First-principles data

formula, case, functional, remark, Δlog₁₀(uptake rate) at 400 °C (bare Si minus Si2N2O), Δlog₁₀(uptake rate) at 500 °C (bare Si minus Si2N2O)
"bare Si(100), with buckled dimers (p(2×2)) versus amorphous Si2N2O with 1.7 NH2, 3.4 OH and 3.4 NH per nm²", "initial uptake of methylsilane with no inhibitor, precursor gas at 10 Pa", transition-state theory on HSE06-D3(BJ)//r2SCAN+rVV10 (no better than guessing on published processes), "r2SCAN+rVV10 missed its lab check on sticking probabilities; first steps on ideal surfaces, not a film's selectivity; one patch of a glass that a learned potential made; the slab has a lower form; this approach missed its lab check on selectivity; uptake on bare Si may be too low", 9.5, 8.2